Simulation summary

According to PBEsol ΔSCF on r2SCAN geometries, the fluorine–boron complex (F$_{O}$–B$_{Mg}$) in periclase (magnesia) (charge +2, atom: B with 3 O at 1.40 to 1.41 Å and 3 Mg at 2.44 Å, part of the defect) (remark: such values missed their lab check, which had only other elements) has a B 1s core-level binding energy shift relative to substitutional B on the Mg site in charge state +1 of 0.30 eV.
At the HSE06 ΔSCF on r2SCAN geometries level, the magnesium–boron complex (Mg$_{B}$–B$_{N}$) in h-boron nitride (at the measured lattice, charge +3, atom: B with 3 N at 1.47 to 1.55 Å, part of the defect) (remark: such values missed their lab check, which had only other elements) shows a ΔBE(B 1s) vs. defect-free bulk of 4.71 eV.